DFT results

β-Ga2O3 (C2/m), Sb on Ga's site, octahedral Ga site, charge +2, no free-carrier scattering, 1e20 defects/cm³, averaged over directions by PBEsol (partly with r²SCAN force constants) + T-matrix and Boltzmann transport (remark: the same calculation in r2SCAN missed its lab check on dopants that give free carriers; the defect's scattering is probably a little low) -> phonon thermal conductivity k_ph at room temperature for a Casimir length of 20 nm 5.36 W/m-K, phonon thermal conductivity k_ph at room temperature for a Casimir length of 100 nm 8.58 W/m-K, phonon thermal conductivity k_ph at room temperature for a Casimir length of 1000 nm 12.9 W/m-K